DFT results

ordered In₀.₈Al₀.₂Sb [I-4m2, no. 119]
functional: r2SCAN+rVV10
hole mass (harmonic mean over directions): 0.073 m_e